DFT results

Calculations on Ru(C<sub>6</sub>H<sub>6</sub>)(a) → Ru(a) + C<sub>6</sub>H<sub>6</sub>(a) on the (0001) face of ruthenium with r2SCAN+rVV10//rev-vdW-DF2 (remark: the same calculation in rev-vdW-DF2 missed its lab check; DFT didn't follow the whole path) yield a forward barrier E<sub>a</sub>,fwd, referenced to the adsorbed reactant of 0.64 eV.